First-principles data

GeTe (P3m1), sheet, 1 monolayer | vdW-DF-C09 (remark: doubtful) | electron affinity χ 3.5 eV [lab value: GeTe (R3m): electron affinity = 4.2 eV (2e+20 carriers per cm³, from Al-Al2O3-GeTe junction, tunnelling)]
WAlO4 (P21/c), (010) surface, 4.5 Å film | PBEsol | computed E_gap 0.0 eV
Mg3BN3 (P63/m), (0001) slab, film thickness 11.2 Å | r2SCAN+D4 | electron affinity χ 2.5 eV
ordered TiSnS0.5Se3.5 (P1), neutral V_Se center (site 4 of 5), cell size N_atoms = 36 | r2SCAN+D3(BJ) | density of electronic states g(E) within roughly 0.4 eV on either side of the Fermi level 0.249 states/eV per atom
LiPF6 (Fm-3m), (110) slab, film thickness 12.9 Å | HSE06 | computed E_gap 9.4 eV
Ga6P2As3Sb (Pmm2), In_Ga center (site 1 of 4), sublattice concentration 1/12 | GW (G0W0 from r2SCAN) | computed widest band gap in the vicinity of the Fermi level 1.166 eV | computed E_LUMO − E_HOMO 1.166 eV
Mg2PdAu6 (C2/m), Sn substituting for Mg, 1 in 8 | r2SCAN | density of electronic states g(E) within roughly 0.4 eV on either side of the Fermi level 0.279 states/eV per atom
Zn3S2Se (P31m), (10-10) slab, film thickness 5.8 Å | SevenNet-0 (machine-learned potential) | surface energy per unit area 0.4 J m⁻²